Simulation summary

r2SCAN+rVV10 run on C₁₄H₁₄CuN₈O₁₂ (P1̄) finished: ∂E_g/∂p = 178 meV/GPa, calculated volume deformation potential of the band gap a_V = -3.64 eV, calculated derivative of the smallest direct gap with respect to ln V = -3.61 eV, hydrostatic bulk modulus = 20.4 GPa
r2SCAN+U run on AlNiZnO₄ (C2/c) finished: ∂E_g/∂p = 1.8 meV/GPa, calculated volume deformation potential of the band gap a_V = -0.35 eV, calculated derivative of the smallest direct gap with respect to ln V = -0.67 eV, volume dependence of the magnetic moment, ∂ln m/∂ln V = 1.04, hydrostatic bulk modulus = 200 GPa
r2SCAN run on VNa₃O₃S (R3c) finished: ∂E_g/∂p = -1.9 meV/GPa, calculated volume deformation potential of the band gap a_V = 0.08 eV, calculated derivative of the smallest direct gap with respect to ln V = 0.08 eV, hydrostatic bulk modulus = 39.6 GPa
r2SCAN+rVV10 run on C₁₁H₂₀N₂O₄ (P1̄) finished: ∂E_g/∂p = 203 meV/GPa, calculated volume deformation potential of the band gap a_V = -2.98 eV, calculated derivative of the smallest direct gap with respect to ln V = -3.27 eV, hydrostatic bulk modulus = 14.7 GPa
r2SCAN+rVV10 run on C₁₁H₁₁ClO₃ (P2₁) finished: ∂E_g/∂p = -61.2 meV/GPa, calculated volume deformation potential of the band gap a_V = 0.64 eV, calculated derivative of the smallest direct gap with respect to ln V = 0.45 eV, hydrostatic bulk modulus = 10.5 GPa
r2SCAN run on InLaBa₂O₅ (Cmc2₁) finished: ∂E_g/∂p = 11.9 meV/GPa, calculated volume deformation potential of the band gap a_V = -0.89 eV, calculated derivative of the smallest direct gap with respect to ln V = -1.13 eV, hydrostatic bulk modulus = 74.9 GPa
r2SCAN+rVV10 run on CaSr₂P₂ (Cmc2₁) finished: ∂E_g/∂p = -24.7 meV/GPa, calculated volume deformation potential of the band gap a_V = 1.00 eV, calculated derivative of the smallest direct gap with respect to ln V = 1.00 eV, hydrostatic bulk modulus = 40.6 GPa
r2SCAN run on Cs2AgH3 (C2/c) finished: ∂E_g/∂p = 50.3 meV/GPa, calculated volume deformation potential of the band gap a_V = -0.55 eV, calculated derivative of the smallest direct gap with respect to ln V = -1.61 eV, hydrostatic bulk modulus = 10.9 GPa
r2SCAN+rVV10 run on C₁₄H₁₈N₄O₄S₂ (P1̄) finished: ∂E_g/∂p = -42.5 meV/GPa, calculated volume deformation potential of the band gap a_V = 0.53 eV, calculated derivative of the smallest direct gap with respect to ln V = 0.19 eV, hydrostatic bulk modulus = 12.6 GPa
r2SCAN+rVV10 run on C₁₂H₁₆N₆O₁₀ (P1̄) finished: ∂E_g/∂p = -16.4 meV/GPa, calculated volume deformation potential of the band gap a_V = 0.38 eV, hydrostatic bulk modulus = 23.1 GPa
r2SCAN+U run on RhFeSrO₆ (P312) finished: ∂E_g/∂p = 10.3 meV/GPa, calculated volume deformation potential of the band gap a_V = -0.98 eV, calculated derivative of the smallest direct gap with respect to ln V = -1.00 eV, volume dependence of the magnetic moment, ∂ln m/∂ln V = 0.69, hydrostatic bulk modulus = 95.2 GPa
r2SCAN run on Lu₂GeO₅ (P2₁/c) finished: ∂E_g/∂p = 16.9 meV/GPa, calculated volume deformation potential of the band gap a_V = -2.13 eV, calculated derivative of the smallest direct gap with respect to ln V = -1.87 eV, hydrostatic bulk modulus = 126 GPa
r2SCAN+rVV10 run on C2H3CuO2 (P21/m) finished: ∂E_g/∂p = -55.6 meV/GPa, calculated volume deformation potential of the band gap a_V = 0.90 eV, calculated derivative of the smallest direct gap with respect to ln V = 0.58 eV, hydrostatic bulk modulus = 16.2 GPa
r2SCAN run on CdCsPO₄ (P2₁) finished: ∂E_g/∂p = 38.8 meV/GPa, calculated volume deformation potential of the band gap a_V = -1.07 eV, calculated derivative of the smallest direct gap with respect to ln V = -1.56 eV, hydrostatic bulk modulus = 27.7 GPa
r2SCAN+rVV10 run on C₁₄H₁₄AgClN₄O₆ (C2/c) finished: ∂E_g/∂p = -127 meV/GPa, calculated volume deformation potential of the band gap a_V = 2.34 eV, calculated derivative of the smallest direct gap with respect to ln V = 2.09 eV, hydrostatic bulk modulus = 18.4 GPa
r2SCAN run on Y2Cu2O2SeS (P4mm) finished: ∂E_g/∂p = 51.6 meV/GPa, calculated volume deformation potential of the band gap a_V = -4.79 eV, calculated derivative of the smallest direct gap with respect to ln V = -4.79 eV, hydrostatic bulk modulus = 92.8 GPa